In4N2PAs (No. 8) | r²SCAN | volume: 20.9 Å³/atom
VFeNiZn3 (No. 139) | SevenNet-l3i5 (machine-learned potential) | formation energy: -0.05 eV/atom
Cd2Si2PAs3 (C2) | r2SCAN0 | calculated band gap: 2.58 eV
Ru3PtCu2Al2 (No. 69) | GGA-PBEsol | density of states within about 0.4 eV of the Fermi level: 0.853 states/eV per atom
BaMg11Zn (No. 2), neutral Zn-on-Mg antisite defect (next to 2 Ba, 9 Mg and 1 Zn), supercell size: 26 atoms | r²SCAN | mean outward shift of the defect site's first shell of neighbours: -0.061 Å | largest shift of a host atom: 0.129 Å
(010) Pt2GeSi2 surface (No. 11), t_film = 5.4 Å | r²SCAN | work function: 4.69 eV
PtPdSi (Pnma), neutral Pd vacancy, 24-atom cell | HSE12 | density of states within about 0.4 eV of the Fermi level: 0.148 states/eV per atom
fergusonite LaNbO4, vanadium-for-La substitution, 1 in every 4 substituted | LDA | net spin moment of the cell: 2 μB | largest spin moment on one atom: 1.785 μB